| compound | space group | case | functional | remark | formation energy [eV] |
|---|---|---|---|---|---|
| orthorhombic ZrPtSi2 | Pmc2_1 | neutral point defect Pt_Zr, pure-element reservoirs, 32-atom supercell | r²SCAN | - | -0.22 |
| orthorhombic WMoSi4 | Cmme | neutral point defect Mo_W, pure-element reservoirs, 36-atom supercell | PET-OMat-S (machine-learned potential) | - | -0.48 |
| monoclinic Ga2Al3P3As2 | Cm | neutral point defect V_Ga (next to 2 As and 2 P), pure-element reservoirs, 30-atom supercell | PBE | - | 3.96 |
| AlP | Imm2 | neutral Cu interstitial, under +0.8% of biaxial strain in the (110) plane, 32-atom cell, Al-rich | PBE | - | 1.84 |
| monoclinic W2Mo2SSe7 | Pm | neutral point defect V_Mo (next to 6 Se), pure-element reservoirs, 24-atom supercell | LDA | doubtful: it includes the strain energy of another functional's geometry | 5.14 |
| monoclinic Y2GeSiO7 | Cm | neutral point defect Si_Ge, pure-element reservoirs, 55-atom supercell | PBE | doubtful: it includes the strain energy of another functional's geometry | -3.64 |
| orthorhombic CsFeS2 | Imm2 | neutral point defect V_Fe, pure-element reservoirs, 32-atom supercell | LDA | doubtful: it includes the strain energy of another functional's geometry | 3.49 |
| trigonal HgZn2SeTe2 | P3m1 | neutral point defect Te_Hg, pure-element reservoirs, 24-atom supercell | MACE-MPA-0+D3(BJ) (machine-learned potential) | - | 1.44 |
| rhombohedral InAlO3 | R32 | neutral point defect In_Al, pure-element reservoirs, 40-atom supercell | PBEsol | - | 3.82 |
| tetragonal TaVC2 | P4/mmm | neutral point defect v_Ta, pure-element reservoirs, 32-atom supercell | PET-OMat-S (machine-learned potential) | - | 4.56 |
| trigonal Ge6S3Se2Te | P3m1 | neutral point defect Te_Se (site 1 of 2), pure-element reservoirs, 36-atom supercell | PBE | doubtful: it includes the strain energy of another functional's geometry | 0.66 |
| trigonal Ba3SrTa2O9 | P-3m1 | neutral point defect V_O (6-fold site), pure-element reservoirs, 30-atom supercell | SevenNet-0+D3(BJ) (machine-learned potential) | - | 5.99 |
| orthorhombic ZrO2 | Pbcn | neutral point defect Zr_i, supercell size: 24 atoms, chemical potential limit: Zr-rich | PBE | - | 3.64 |
| InAl3O6 | Cm | neutral In-on-Al antisite (site 2 of 3), 30-atom cell, from the pure elements | PBE | doubtful: it includes the strain energy of another functional's geometry | 4.00 |
| rhombohedral IrPt | R-3m | neutral point defect V_Ir, supercell size: 32 atoms, chemical potential limit: Ir-rich | r²SCAN | doubtful | 1.17 |
| trigonal InAl2As3 | P3m1 | neutral point defect V_As (next to 3 Al and 1 In), pure-element reservoirs, 54-atom supercell | PBEsol | doubtful | 3.33 |